Computed values

r²SCAN+rVV10 run on single Ga atom on free-standing graphene with a six-atom vacancy (one ring removed) whose 6 edge atoms are each terminated by one H, at the top of the penetration barrier finished: closest Ga–H distance = 2.04 Å